compound  space group  functional  magnetisation [T]
K3GdI6  C2  r²SCAN+rVV10  0.18